Calculations on hexagonal SiC (4H, P6₃mc) with 3.0×10²¹ Mn atoms/cm³ occupying 6.25% of the Si positions (periodic neutral impurity centers of 3m symmetry, pseudo-cubic site with a first shell of 4 C, pristine r2SCAN lattice vectors, non-SOC calculation) with TASK on r²SCAN geometries (remark: not checked against measurements; another form is close in energy, and other methods may prefer it) yield a calculated mean energy of the lowest majority-spin Mn d level in the gap (above the valence band edge) of 1.22 eV, a calculated bottom of the lowest majority-spin Mn d level in the gap (above the valence band edge) of 0.35 eV, a calculated top of the lowest majority-spin Mn d level in the gap (above the valence band edge) of 1.93 eV, a filling of the lowest majority-spin Mn d level in the gap of 54 % and a share on Mn of the lowest majority-spin Mn d level in the gap of 50 %.